First-principles data

Task: estimate the DFT (PBE) result for AlGa2ScO6 in R3, rhombohedral (+3% biaxial strain in the (0001) plane, other dimensions held) (remark: doubtful).
Answer: energy relative to the unstrained cell 25.96 meV/atom

Q: What does HSE06 hybrid DFT give for rutile-type nickel(II) fluoride (+1.6% biaxial strain in the (001) plane, other dimensions held)?
A: The calculated band gap is 5.92 eV.
Experiment gives unstrained NiF2 (P42/mnm) a band gap of 9.0 eV.